Computed values

| Formula | Case | Functional | Remark | Result |
|---|---|---|---|---|
| C₂H₅* → CH₃* + CH₂* on Al-terminated Al₃Ti(110) | - | harmonic transition-state theory on RPBE//rev-vdW-DF2 | - | 200 °C forward rate constant, log10(k/s⁻¹) -6.3; 300 °C forward rate constant, log10(k/s⁻¹) -3.0; 400 °C forward rate constant, log10(k/s⁻¹) -0.6; 300 °C reverse rate constant per site at unit coverages, log10(k/s⁻¹) -1.7 |
| gaseous Pt(SiF2CH3)(CH3)(cod) | cod: 1,5-cyclooctadiene | ωB97X-D3(BJ) | - | dipole moment 5.89 D |
| the Σ17 (334)[1-10] symmetric tilt grain boundary in fcc Al | - | r2SCAN | - | shortest aluminum-aluminum distance 2.68 Å |
| unsupported (100) nanosheet comprising 8 cationic layers of orthorhombic Pca21-HfO₂ | in-plane variable-cell relaxation, area A taken as cut, bare surfaces, polar axis ∥ [001] | r2SCAN+rVV10 | this method missed its lab check | percent change in the distance between cation planes 1 and 2 with respect to the bulk (counting inward from each surface and averaging the two) -1.3 %; percent change in the distance between cation planes 2 and 3 with respect to the bulk (counting inward from each surface and averaging the two) 2.2 %; percent change in the distance between cation planes 3 and 4 with respect to the bulk (counting inward from each surface and averaging the two) -0.8 %; percent change in the distance between cation planes 4 and 5 with respect to the bulk (counting inward from each surface and averaging the two) 1.3 % |